At the DFT-r2SCAN level, Zr3Ni2Ru [P4/mmm, no. 123] shows a Ru quadrupolar coupling magnitude of 4.58 MHz and a highest-frequency Ru NQR line of 1.37 MHz.
At the DFT-r2SCAN level, MgAu3Al [Pmmm, no. 47] shows an Al quadrupolar coupling magnitude of 2.40 MHz and a highest-frequency Al NQR line of 0.695 MHz.